With GGA-PBEsol, we obtain for a substitutional Ru impurity at the Al site in zinc blende AlN (6.25% Ru) a net μ_spin per cell of 0.979 Bohr magnetons and a maximum local spin moment of 0.348 Bohr magnetons.

With BEEF-vdW, we obtain for a substitutional Ge impurity at the Se site in zinc blende BeSe (1 in 27) a net μ_spin per cell of 1.999 Bohr magnetons and a maximum local spin moment of 0.526 Bohr magnetons.

With GGA-PBEsol, we obtain for neutral Pt on the Ni site (site 3 of 3) in rhombohedral PtNi3O6 [R3] (40-atom cell) a net μ_spin per cell of 0.000 Bohr magnetons and a maximum local spin moment of 1.301 Bohr magnetons.

With LDA, we obtain for Sn substituting for Mg in Mg2C [Fm-3m] (1 in 32) (remark: doubtful) a net μ_spin per cell of 0.458 Bohr magnetons and a maximum local spin moment of 0.009 Bohr magnetons.

With r2SCAN+rVV10, we obtain for a neutral Cu interstitial in NaMgCuF6 [P312] (27-atom cell) a net μ_spin per cell of 5 Bohr magnetons and a maximum local spin moment of 1.054 Bohr magnetons.

With GGA-PBEsol, we obtain for a substitutional Cu impurity at the Ga site in zinc blende GaP [F-43m] (1 in 27) (remark: doubtful: the moment doesn't fit the electron count, so bands are partly filled on this k-mesh) a net μ_spin per cell of 0.750 Bohr magnetons and a maximum local spin moment of 0.115 Bohr magnetons.

With r²SCAN, we obtain for Li substituting for Bi in Ba2BiTaO6 [R-3] (1 in 4) (remark: doubtful: the moment doesn't fit the electron count, so bands are partly filled on this k-mesh) a net μ_spin per cell of 1 Bohr magnetons and a maximum local spin moment of 0.059 Bohr magnetons.

With WC, we obtain for S substituting for Cl (site 2 of 2) in Cs4Cl3Br [Cmmm] (1 in 12) a net μ_spin per cell of 1 Bohr magnetons and a maximum local spin moment of 0.943 Bohr magnetons.

With GGA-PBEsol, we obtain for a neutral I monovacancy (6-fold site) in tetragonal Cs2CuAuI6 [I4/mmm] (30-atom cell) a net μ_spin per cell of 0.999 Bohr magnetons and a maximum local spin moment of 0.232 Bohr magnetons.

Calculations on neutral Ga on the P site (site 3 of 6) in monoclinic ordered In0.5Ga0.5P0.75As0.25 [Pm] (32-atom cell) with TM (remark: doubtful) yield a net μ_spin per cell of 0.145 Bohr magnetons and a maximum local spin moment of 0.021 Bohr magnetons.

Calculations on Ta substituting for In in CuInTe2 [I-42d] (1 in 8) with GGA-PBEsol yield a net μ_spin per cell of 1.926 Bohr magnetons and a maximum local spin moment of 1.029 Bohr magnetons.

Calculations on a neutral N monovacancy (next to 2 Al and 2 In) in orthorhombic ordered In0.2Al0.8N [Imm2] (50-atom cell) with r2SCAN+D3(BJ)-ATM yield a net μ_spin per cell of 1 Bohr magnetons and a maximum local spin moment of 0.046 Bohr magnetons.

With HLE17, we obtain for a substitutional Sb impurity at the Te site in tetragonal Mg2SiTe4 [I-42m] (1 in 20) a net μ_spin per cell of 1 Bohr magnetons and a maximum local spin moment of 0.380 Bohr magnetons.

With GGA-PBEsol, we obtain for a neutral Sc monovacancy (site 3 of 3) in monoclinic Mg2Sc3GaO8 [Cm] (28-atom cell) a net μ_spin per cell of 3 Bohr magnetons and a maximum local spin moment of 0.583 Bohr magnetons.

Calculations on a substitutional N impurity at the O site in monoclinic Cs2UO2Cl4 [C2/m] (25% N) with PBEsol+U+D4 yield a net μ_spin per cell of 1 Bohr magnetons.

With PBEsol0, we obtain for a substitutional Ag impurity at the Sr site in tetragonal perovskite SrHfO3 (1 in 6) (remark: doubtful) a net μ_spin per cell of 0.500 Bohr magnetons and a maximum local spin moment of 0.087 Bohr magnetons.

With r2SCAN+D4, we obtain for a substitutional P impurity at the Se site in tetragonal MgAl2Se4 [I-42m] (1 in 20) a net μ_spin per cell of 1 Bohr magnetons and a maximum local spin moment of 0.462 Bohr magnetons.

With r²SCAN, we obtain for a substitutional Ru impurity at the Nb site in monoclinic AlNbO4 [C2/m] (1 in 6) a net μ_spin per cell of 3 Bohr magnetons and a maximum local spin moment of 1.522 Bohr magnetons.

With r²SCAN, we obtain for a substitutional Ga impurity at the Pb site in macedonite (PbTiO3) (16.7% Ga) a net μ_spin per cell of 0.999 Bohr magnetons.

Calculations on a neutral Os interstitial in Sr2OsH6 [Fm-3m] (72-atom cell) with r²SCAN yield a net μ_spin per cell of 2 Bohr magnetons.

Calculations on a substitutional Na impurity at the Li site in LiNbO3-type LiUO3 (1 in 8) with vdW-DF2 yield a net μ_spin per cell of 8 Bohr magnetons and a maximum local spin moment of 1.046 Bohr magnetons.

With r2SCAN+rVV10, we obtain for a substitutional Sn impurity at the Ti site in orthorhombic ordered TiCl1.5I1.5 [Amm2] (1 in 8) (remark: doubtful: the cells may differ in a second way, such as a distortion that only some of them made, so their differences needn't come from the stated change) a net μ_spin per cell of 6 Bohr magnetons and a maximum local spin moment of 1.012 Bohr magnetons.

Calculations on N substituting for O (site 1 of 3) in V2O5 [Fdd2] (10% N) with rev-vdW-DF2+U yield a net μ_spin per cell of 1 Bohr magnetons and a maximum local spin moment of 0.511 Bohr magnetons.

With r²SCAN, we obtain for a neutral Ru interstitial in tetragonal Ba2RuN2 [I4/mmm] (25-atom cell) (remark: doubtful: the moment doesn't fit the electron count, so bands are partly filled on this k-mesh) a net μ_spin per cell of 3.744 Bohr magnetons and a maximum local spin moment of 0.702 Bohr magnetons.